monoclinic SrFePO₅ (C2, #5) | PBE+U | highest spin moment of any atom: 4.150 μ_B